DFT results

* Fe6Ga2B in Fm-3m, (100) surface: r2SCAN meta-GGA specific surface energy 1.85 J m⁻²
* (013) orthorhombic Mn-Zn compound Mn3Zn11 surface in Immm, orthorhombic: r2SCAN meta-GGA specific surface energy 1.07 J m⁻²
* (310) tetragonal Na2EuGeS4 surface in I-42m, tetragonal: r2SCAN meta-GGA (remark: may be polar) specific surface energy 0.43 J m⁻²
* (41-50) rhombohedral Co-Ni compound Co4Ni3 surface in R3, rhombohedral: r2SCAN+rVV10 specific surface energy 2.94 J m⁻²
* (101) tetragonal Mg-Pt compound Mg2Pt surface in I4/mcm, tetragonal: r2SCAN meta-GGA specific surface energy 1.21 J m⁻²
* SbTeSe3 in P21/m, (31-1) surface: r2SCAN+rVV10 (remark: perhaps lowered by a distortion) specific surface energy 0.19 J m⁻²
* tetragonal silver indium gallium sulfide (Ag2InGaS4) in I-4, tetragonal, (110) surface plane: r2SCAN meta-GGA specific surface energy 0.76 J m⁻²
* PrTl2 in Cmmm, (151) surface: r2SCAN meta-GGA specific surface energy 0.77 J m⁻²
* (02-21) trigonal barium zincate surface in P3121, trigonal: r2SCAN+rVV10 specific surface energy 1.07 J m⁻²
* rhombohedral silver vanadium fluoride (Ag6VF12) in R-3, rhombohedral, (01-12) surface plane: r2SCAN meta-GGA specific surface energy 0.30 J m⁻²
* RbAg2AsS4 in I222, (001) surface: r2SCAN+rVV10 specific surface energy 0.33 J m⁻²
* rhombohedral copper scandium selenide (Cu3ScSe3) in R-3, rhombohedral, (11-23) surface plane: r2SCAN meta-GGA specific surface energy 0.32 J m⁻²
* (111) monoclinic Ag2CdSiTeSe3 surface in Cm, monoclinic: r2SCAN+rVV10 specific surface energy 0.42 J m⁻²
* BaCu2O2 in I41/amd, (100) surface: r2SCAN meta-GGA specific surface energy 0.65 J m⁻²
* cubic iron titanium silicide (Fe2TiSi) in Fm-3m, cubic, (311) surface plane, spin-unpolarized: r2SCAN meta-GGA specific surface energy 3.68 J m⁻²
* trigonal zirconium tin selenide (ZrSnSe4) in P-3m1, trigonal, (10-16) surface plane: r2SCAN+rVV10 specific surface energy 0.42 J m⁻²